1. gas-phase reaction Hf(MeCp)2(CH3)2 + Si(OH)(CH3)(OSiH3)2 → Hf(OSi(CH3)(OSiH3)2)(MeCp)2(CH3) + CH4, second reactant: a molecular model of a silanol beside a methyl; surface modeled: a low-k organosilicate: PW6B95-D3(BJ)//ωB97X-D3(BJ) (remark: not checked against measurements) reaction enthalpy at 298 K -220.1 kJ/mol
2. gas-phase proton-transfer reaction TaBr4F + HF → TaBr3F2 + HBr: PBE0-D3(BJ)//ωB97X-D3(BJ) (remark: the same calculation in ωB97M-V missed its lab check on transition metals' reaction enthalpies) reaction enthalpy at 298 K -32.9 kJ/mol
3. insertion reaction InCl3 + SiHCl → In(SiHCl2)Cl2 in the gas phase: PW6B95-D3(BJ)//ωB97X-D3(BJ) reaction enthalpy at 298 K -216.2 kJ/mol
4. gas-phase reaction RhHF2 → RhF + HF: CCSD(T)//PBE0-D3(BJ) (remark: not checked against measurements; spin-orbit coupling is treated only roughly; a large T1 diagnostic; the program warned about an electronic state) reaction enthalpy at 298 K 79.4 kJ/mol
5. gas-phase protolysis TaH3Cp2 + CH3OH → TaH3(CH3O)Cp + CpH: PBE0-D3(BJ)//ωB97X-D3(BJ) (remark: the same calculation in ωB97M-V missed its lab check on transition metals' reaction enthalpies) reaction enthalpy at 298 K 83.2 kJ/mol
6. vapor-phase conversion of RuCl4 to Ru((CH3)3CNH)Cl3 by protonolysis with (CH3)3CNH2 (byproduct HCl): PW6B95-D3(BJ)//ωB97X-D3(BJ) (remark: the same calculation in ωB97M-V missed its lab check on transition metals' reaction enthalpies; a ground state's spin is unsure) reaction enthalpy at 298 K -41.2 kJ/mol
7. gas-phase protolysis Cu(dmap)2 + (CH3)2NNH2 → Cu(CH3N(CH3)NH)(dmap) + Hdmap, Hdmap: 1-dimethylamino-2-propanol, dmap: 1-dimethylamino-2-propoxide: PW6B95-D3(BJ)//ωB97X-D3(BJ) (remark: the same calculation in ωB97M-V missed its lab check on transition metals' reaction enthalpies) reaction enthalpy at 298 K 81.8 kJ/mol
8. the gas-phase protolysis Si(CH3)(OCH3)3 + CH3OH → Si(OCH3)4 + CH4: PW6B95-D3(BJ)//ωB97X-D3(BJ) reaction enthalpy at 298 K -117.8 kJ/mol
9. gas-phase proton-transfer reaction Pt(CH3O)(CH3)(CO)2 + CH3OH → Pt(CH3O)2(CO)2 + CH4: ωB97M-V//ωB97X-D3(BJ) (remark: this method missed its lab check on transition metals' reaction enthalpies) reaction enthalpy at 298 K 6.0 kJ/mol, Gibbs energy of reaction at 100 °C and 1 bar 17.8 kJ/mol, Gibbs energy of reaction at 200 °C and 1 bar 21.1 kJ/mol, Gibbs energy of reaction at 300 °C and 1 bar 24.6 kJ/mol, Gibbs energy of reaction at 400 °C and 1 bar 28.1 kJ/mol
10. addition CrO2Cl2(g) + NH3(g) → Cr(NH2O)(OH)Cl2(g): CCSD(T)//ωB97X-D3(BJ) (remark: not checked against measurements) reaction enthalpy at 298 K -9.6 kJ/mol
11. gas-phase proton-transfer reaction Sn(OH)Cl3 + H2O → Sn(OH)2Cl2 + HCl: CCSD(T)//ωB97X-D3(BJ) reaction enthalpy at 298 K 51.1 kJ/mol
12. gas-phase reaction Ru(chd)(CO)2 + Si(OH)(NH2)3 → RuH(OSi(NH2)3)(chd)(CO)2, second reactant: a molecular model of a silanol on nitride; surface modeled: silicon nitride; chd: 1,3-cyclohexadiene: r2SCAN-D4//ωB97X-D3(BJ) (remark: not checked against measurements; the new group bends back onto the metal, which a surface may not allow) reaction enthalpy at 298 K -69.4 kJ/mol
13. gas-phase abstraction Mo(PhMe)2 + OH → Mo(cyclo[C(CH2)CHCHCHCHCH])(PhMe) + H2O: ωB97M-V//ωB97X-D3(BJ) (remark: this method missed its lab check on transition metals' reaction enthalpies) reaction enthalpy at 298 K -126.4 kJ/mol, Gibbs energy of reaction at 100 °C and 1 bar -135.2 kJ/mol, Gibbs energy of reaction at 200 °C and 1 bar -137.3 kJ/mol, Gibbs energy of reaction at 300 °C and 1 bar -139.4 kJ/mol, Gibbs energy of reaction at 400 °C and 1 bar -141.4 kJ/mol
14. gas-phase proton-transfer reaction Si(OCH3)4 + HBr → SiBr(OCH3)3 + CH3OH: PW6B95-D3(BJ)//ωB97X-D3(BJ) reaction enthalpy at 298 K 13.6 kJ/mol